First-principles data

Q: What does hybrid DFT (HSE06) give for Nb$_4$InGaB$_2$ in P$\bar{6}$m2, no. 187?
A: The density of states within about 0.4 eV of the Fermi level is 0.242 states/eV per atom.

Task: estimate the BLYP result for a Ga atom occupying a Ni lattice site (next to 8 Al, 5 Ni and 1 Ru) in RuCo$_2$Ni$_3$Al$_6$ in Pmm2, no. 25 (1/6 substitution).
Answer: density of states within about 0.4 eV of the Fermi level 0.431 states/eV per atom, spin polarisation near the Fermi level -2.71 %, net spin moment of the cell 1.539 μB and largest spin moment on one atom 0.489 μB

Task: estimate the WC result for Mn$_3$PtNi$_4$ in Cmmm, no. 65.
Answer: density of states within about 0.4 eV of the Fermi level 1.061 states/eV per atom, spin polarisation near the Fermi level 24.61 % and largest spin moment on one atom 3.569 μB

Q: What does HSE03 give for a neutral vacant Mo site (site 2 of 3) in NbMo$_3$Se$_6$Te$_2$ in P3m1, no. 156 (36 atoms/cell)?
A: The density of states within about 0.4 eV of the Fermi level is 0.375 states/eV per atom.